gaseous FeOF⁺, cation of: fluorooxoiron
functional: ωB97M-V//ωB97X-D3(BJ)
remark: a ground state's spin is unsure
ground-state spin multiplicity: 5

gaseous Mo(PhEt)2, PhEt: ethylbenzene
functional: ωB97X-D3(BJ)
dipole moment: 0.42 D